Task: estimate the GLLB-SC result for sodium silver aluminum fluoride (NaAg<sub>2</sub>AlF<sub>6</sub>) (Fm-3m) (pressure: 3 GPa) (remark: doubtful).
Answer: m<sub>h</sub>* (harmonic average over directions) 8.062 mₑ

Task: estimate the r²SCAN result for LiSeAsS (Cm) (+1% biaxial strain in the (100) plane) (remark: doubtful).
Answer: m<sub>h</sub>* (harmonic average over directions) 0.338 mₑ

Task: estimate the SCAN result for magnesium cadmium mercury selenide (Mg<sub>3</sub>Cd<sub>2</sub>HgSe<sub>6</sub>) (P3m1) (pressure: 4 GPa).
Answer: m<sub>h</sub>* (harmonic average over directions) 0.360 mₑ

Task: estimate the rev-vdW-DF2 result for TiSb<sub>2</sub>O<sub>6</sub>F<sub>2</sub> (P-3m1).
Answer: m<sub>h</sub>* (harmonic average over directions) 2.708 mₑ

Task: estimate the r²SCAN result for potassium telluride (K<sub>2</sub>Te<sub>5</sub>) (C2/m).
Answer: m<sub>h</sub>* (harmonic average over directions) 0.341 mₑ

Q: What does PBEsol give for Zn4SeTe2S (Cm) (-0.8% uniaxial strain along [001])?
A: The m<sub>h</sub>* (harmonic average over directions) is 0.259 mₑ, the strain energy per atom is 0.374 meV per atom and the uniaxial normal stress (compression negative) is -0.577 GPa.

Task: estimate the PBEsol result for Mg2CdHgTe4 (I-4) (+3% biaxial strain in the (001) plane).
Answer: m<sub>h</sub>* (harmonic average over directions) 0.234 mₑ, strain energy per atom 6.342 meV per atom and direction-averaged in-plane stress σ<sub>ip</sub> (positive for tension) 0.990 GPa

Task: estimate the HLE17 result for GaAl<sub>4</sub>PAs<sub>4</sub> (R3m).
Answer: m<sub>h</sub>* (harmonic average over directions) 0.275 mₑ

Q: What does PBEsol give for Sr<sub>2</sub>Ca<sub>2</sub>Sb<sub>2</sub>S (I4/mmm) ([001]–[110] shear strain: +4.5%)?
A: The m<sub>h</sub>* (harmonic average over directions) is 0.309 mₑ, the strain energy per atom is 3.790 meV per atom and the τ<sub>shear</sub> is 0.843 GPa.

Task: estimate the r²SCAN result for calcium zirconium tin sulfide (Ca<sub>2</sub>ZrSnS<sub>6</sub>) (P2<sub>1</sub>/c) ((001) in-plane biaxial strain of +1.6%, no out-of-plane cell relaxation).
Answer: m<sub>h</sub>* (harmonic average over directions) 0.614 mₑ, strain energy per atom 5.811 meV per atom and direction-averaged in-plane stress σ<sub>ip</sub> (positive for tension) 2.640 GPa

Task: estimate the r²SCAN result for Ba<sub>4</sub>N<sub>2</sub>S (Fd-3m).
Answer: m<sub>h</sub>* (harmonic average over directions) 3.944 mₑ

Task: estimate the r2SCAN+D4 result for C<sub>6</sub>H<sub>6</sub>S<sub>6</sub> (P2<sub>1</sub>/c).
Answer: m<sub>h</sub>* (harmonic average over directions) 3.370 mₑ

Task: estimate the mTASK result for C18H18Br2N2O2 (P-1) (at 2 GPa).
Answer: m<sub>h</sub>* (harmonic average over directions) 2.321 mₑ

Q: What does r2SCAN+D3(BJ) give for C3H5ClN2S (P21/c) (remark: doubtful)?
A: The m<sub>h</sub>* (harmonic average over directions) is 3.945 mₑ.

Task: estimate the r²SCAN result for SiBr<sub>4</sub> (C2/c) (pressure: 8 GPa) (remark: doubtful).
Answer: m<sub>h</sub>* (harmonic average over directions) 1.232 mₑ

Task: estimate the vdW-DF2 result for MgZn2Cl6 (C2/m) (remark: doubtful).
Answer: m<sub>h</sub>* (harmonic average over directions) 1.498 mₑ

Q: What does HSEsol give for C<sub>18</sub>H<sub>12</sub>N<sub>2</sub>O<sub>2</sub> (C2) (remark: doubtful)?
A: The m<sub>h</sub>* (harmonic average over directions) is 4.351 mₑ.

Q: What does mBEEF give for Ba2AlNbO6 (Fm-3m) (+2% biaxial strain in the (111) plane) (remark: doubtful: the result may have an error that comes from the set-up or the analysis)?
A: The m<sub>h</sub>* (harmonic average over directions) is 1.360 mₑ.

Q: What does rev-vdW-DF2 give for bismuth selenide (BiSe<sub>2</sub>) (C2/m) ((001) plane strained biaxially by +0.75%)?
A: The m<sub>h</sub>* (harmonic average over directions) is 0.220 mₑ, the strain energy per atom is 0.900 meV per atom and the direction-averaged in-plane stress σ<sub>ip</sub> (positive for tension) is 0.720 GPa.

Task: estimate the r2SCAN+rVV10 result for CSe<sub>2</sub> (P4<sub>2</sub>/mnm) (remark: doubtful).
Answer: m<sub>h</sub>* (harmonic average over directions) 1.032 mₑ

Q: What does PBEsol give for Sr2CaNAs (Imma) (remark: doubtful: the gap is so narrow that the bands may be inverted)?
A: The m<sub>h</sub>* (harmonic average over directions) is 0.179 mₑ.

Q: What does WC give for Mg<sub>2</sub>Cu<sub>4</sub>SiGeS<sub>6</sub>Se<sub>2</sub> (Cm) (pressure: 15 GPa)?
A: The m<sub>h</sub>* (harmonic average over directions) is 0.541 mₑ.

Task: estimate the r²SCAN result for AsSeF (P63mc).
Answer: m<sub>h</sub>* (harmonic average over directions) 1.026 mₑ

Q: What does r2SCAN+D4 give for C<sub>14</sub>H<sub>12</sub>O<sub>8</sub>S<sub>4</sub> (P-1) (uniaxially strained by +0.5% along [001])?
A: The m<sub>h</sub>* (harmonic average over directions) is 2.243 mₑ.